Simulation summary

titanium silicon carbide in P6_3/mmc, No. 194, interstitial tin diffusion by RPBE on r²SCAN geometries (remark: not checked against measurements) => migration energy in the (001) plane 1.34 eV, dissolution energy of Sn at the rate-limiting saddle point (reference: bulk tin) 2.94 eV
ruthenium monosilicide in Pm-3m, No. 221, interstitial copper diffusion by RPBE on r²SCAN geometries (remark: not checked against measurements) => migration barrier in all three dimensions 0.55 eV, dissolution energy of Cu at the rate-limiting saddle point (reference: bulk copper) 6.51 eV
diffusion of the interstitial B along the Σ3 (112)[1-10] symmetric tilt grain boundary in L12 Al3Sc by RPBE (remark: not checked against measurements; a path might leave an antisite behind) => activation energy for migration along [11-1] 1.77 eV, minimum migration barrier over directions, relative to the bulk value -0.34 eV, migration barrier in the easiest direction minus the bulk's, plus the segregation energy -1.34 eV
bcc niobium, vacancy-assisted diffusion of substitutional ruthenium on niobium sites, path: the lowest for long-range travel by PBEsol (remark: a loosely converged saddle; an unconfirmed saddle) => migration energy 1.63 eV